DFT results

| formula | symmetry | case | method | remark | result |
|---|---|---|---|---|---|
| Zn4MnOS4 | Cm | 600 K | r2SCAN meta-GGA | - | lattice thermal conductivity 4.8 W/(m K); isotopically pure lattice thermal conductivity 4.9 W/(m K); lattice thermal conductivity in 100 nm grains 3.0 W/(m K); lattice thermal diffusivity 2.2 mm²/s; isochoric heat capacity 2.23 MJ/(m³ K); heat capacity weighted anharmonic linewidth percent of frequency 5.7 |
| Zn3B7O13F | R3c | at 600 K | r2SCAN meta-GGA | - | lattice thermal conductivity (a) 3.4 W/(m K); lattice thermal conductivity (b) 3.4 W/(m K); lattice thermal conductivity (c) 3.9 W/(m K) |
| Mn3Nb6O11 (manganese niobium oxide) | P-3m1 | 600 K | r2SCAN+U | - | lattice thermal conductivity (a) 5.9 W/(m K); lattice thermal conductivity (b) 5.9 W/(m K); lattice thermal conductivity (c) 5.0 W/(m K) |
| MnFeSi2O6 | C2/c | at 600 K | r2SCAN+U | - | lattice thermal conductivity (a) 2.0 W/(m K); lattice thermal conductivity (b) 2.0 W/(m K); lattice thermal conductivity (c) 4.0 W/(m K) |
| Ba3NiSn2O9 (barium nickel tin oxide) | P-3m1 | 600 K | r2SCAN+U | - | lattice thermal conductivity (a) 2.1 W/(m K); lattice thermal conductivity (b) 2.1 W/(m K); lattice thermal conductivity (c) 1.8 W/(m K) |
| Lu3Au3Sb4 (lutetium gold antimonide) | I-43d | 600 K | r2SCAN meta-GGA | - | lattice thermal conductivity 0.54 W/(m K); isotopically pure lattice thermal conductivity 0.55 W/(m K); lattice thermal conductivity in 100 nm grains 0.45 W/(m K); lattice thermal diffusivity 0.31 mm²/s; isochoric heat capacity 1.75 MJ/(m³ K); heat capacity weighted anharmonic linewidth percent of frequency 4.3 |
| ordered Ba0.5Sr0.5CuO2 | Amm2 | 300 K | r2SCAN meta-GGA | - | lattice thermal conductivity (a) 5.1 W/(m K); lattice thermal conductivity (b) 2.7 W/(m K); lattice thermal conductivity (c) 3.0 W/(m K) |
| Li2ZnGeS4 | Pc | 300 K | r2SCAN meta-GGA | - | lattice thermal conductivity (a) 9.0 W/(m K); lattice thermal conductivity (b) 7.5 W/(m K); lattice thermal conductivity (c) 7.8 W/(m K) |
| NaGdSe2 | R-3m | at 300 K | r2SCAN+rVV10 | - | lattice thermal conductivity 3.8 W/(m K); isotopically pure lattice thermal conductivity 3.9 W/(m K); lattice thermal conductivity in 100 nm grains 3.0 W/(m K); lattice thermal diffusivity 2.4 mm²/s; isochoric heat capacity 1.56 MJ/(m³ K); heat capacity weighted anharmonic linewidth percent of frequency 1.7 |
| Ba3Hf2O7 (barium hafnium oxide) | I4/mmm | 600 K | r2SCAN meta-GGA | - | lattice thermal conductivity (a) 2.6 W/(m K); lattice thermal conductivity (b) 2.6 W/(m K); lattice thermal conductivity (c) 1.6 W/(m K) |
| Pt6Si5 (platinum silicide) | P21/m | 600 K | r2SCAN meta-GGA | metallic, and in good metals electrons carry most of the heat; by PBEsol, their part is 17 W/(m K) at 300 K; the lattice part leaves out scattering by electrons, so may be too high | lattice thermal conductivity (a) 1.1 W/(m K); lattice thermal conductivity (b) 1.2 W/(m K); lattice thermal conductivity (c) 1.1 W/(m K) |
| Na4UO5 (sodium uranium oxide) | I4/m | 600 K | r2SCAN meta-GGA | - | lattice thermal conductivity 2.4 W/(m K); isotopically pure lattice thermal conductivity 2.4 W/(m K); lattice thermal conductivity in 100 nm grains 2.0 W/(m K); lattice thermal diffusivity 0.80 mm²/s; isochoric heat capacity 3.04 MJ/(m³ K); heat capacity weighted anharmonic linewidth percent of frequency 7.9 |